When BaMgPdAl (space group R3m) is calculated with LDA (remark: doubtful: it includes the strain energy of another functional's geometry), the formation enthalpy is -0.40 eV per atom. We ran TASK on a (001) surface slab of In2HfO5 (~11 Å thick, indexed on the ordered crystal's axes, outermost In replaced by V) and found that its magnetic moment per atom is 0.25 μ_B/atom. When Pt6Zn2Pb3Sb (space group Pm) is calculated with PBEsol, the density of states N(E) averaged over approximately E_F ± 0.4 eV is 0.372 states/eV per atom, the arithmetic mean of the Voigt and Reuss shear moduli is 35.46 GPa, the aggregate Young's modulus Y (VRH) is 96.81 GPa, the ω_max(Γ) of the simulation cell is 208.2 1/cm, the enthalpy of mixing ΔH_mix from the Cmcm end members Pt3ZnSb2 and Pt3ZnPb2 is -2.743 meV atom⁻¹ and the Poisson's ratio (Voigt–Reuss–Hill average) is 0.365. We ran PBEsol on a Pt4In(0 0 1) slab (space group Imma) (slab thickness = 6.9 Å) and found that its density of states N(E) averaged over approximately E_F ± 0.2 eV is 1.042 states/eV per atom. We ran PBEsol on a Zr5Ga3(1 0 1) slab (space group I4/mcm) (slab thickness = 11.9 Å) and found that its density of states N(E) averaged over approximately E_F ± 0.2 eV is 1.204 states/eV per atom. We ran r2SCAN on Al substituting for Si (4-fold site) in ThRuSi3 (space group I4mm) (1 in 15) and found that its density of states N(E) averaged over approximately E_F ± 0.4 eV is 0.347 states/eV per atom. We ran PBEsol on RuNi2Ga3 (space group P4/mmm) and found that its lowest zone-centre optic mode frequency (negative when imaginary) is 84.84 1/cm. When a Mg3PtPd(0 0 1) slab (space group Cmcm) (slab thickness = 9.1 Å) is calculated with optPBE-vdW, the density of states N(E) averaged over approximately E_F ± 0.2 eV is 0.373 states/eV per atom.